Calculated properties

Compound	Symmetry	System	Functional	Remark	Result
Al3 Zr4	P6/mmm, hexagonal	-	r2SCAN	not checked against measurements	contribution of open sheets to the total Fermi surface area 81 %; closed electron pockets, proportion of FS area 13 %; fraction of the total Fermi surface area in closed hole pockets 6 %
bare RuAl(110)	-	Ru atom (bonded to 4 O, and to 2 Al and 2 Ru of the surface) of intact adsorbed RuO4, coverage 1.00 per nm²	r2SCAN on r2SCAN+rVV10 geometries	partly dissociated, with a bond stretched by over 18%; at best metastable, as a reacted form is lower	ground-state Bader charge of Ru 0.50 e; Bader atomic charge q(Ru) in the core-hole final state, hole charge counted 0.27 e; number of electrons gained by the adsorbate on core-hole formation from Bader analysis, which overestimates the charge transfer 1.07
hafnium nitride (HfN)	Fm-3m, cubic	Li incorporated on the Hf sublattice	r2SCAN	not checked against measurements	solution energy of Li relative to bulk Li and bulk Hf 0.05 eV
dimerized Si(100) (2×1) with a single Cl chemisorbed on every dimer atom	-	recoil ejection of SiCl from the surface, 1.18 nm² cell, 0 K, initial velocity along the outward normal given to the whole SiCl unit, which is anchored by 3 Si-Si bonds and whose Si sits 1.94 Å below the top atom	r2SCAN molecular dynamics	not checked against measurements	estimated outward kinetic energy of the ejected SiCl after a recoil of 9.525 eV 0.25 eV